DFT results

Task: estimate the optB88-vdW result for V2CN (space group P3m1, No. 156).
Answer: calculated band gap 0.00 eV

Q: What does DFT-PBEsol give for PdO2 (space group Pa-3, No. 205) (remark: doubtful: the cell is unstable against strain in DFT)?
A: The elastic constant C11 is 110.6 GPa, the elastic constant C12 is 179.0 GPa and the elastic constant C44 is 22.99 GPa.

Q: What does revTPSS give for AlB3P2As2 (space group P3m1, No. 156) (-1% equibiaxial strain in (0001))?
A: The density of states within about 0.2 eV of the Fermi level is 0.193 states/eV per atom.

Task: estimate the TASK result for LiK2P (space group R3m, No. 160).
Answer: calculated smallest direct gap 1.625 eV